Simulation summary

Eu$_{2}$Cu$_{2}$In (space group Immm)
functional: PBEsol+SOC
computed electronic band gap: 0.00 eV